Computed values

| Compound | Symmetry | Functional | First-neighbor distance r(Bi–F) [Å] | First-neighbor distance r(Pb–F) [Å] |
|---|---|---|---|---|
| PbBiF₅ | P1, triclinic | DFT-r2SCAN | 2.19 | 2.43 |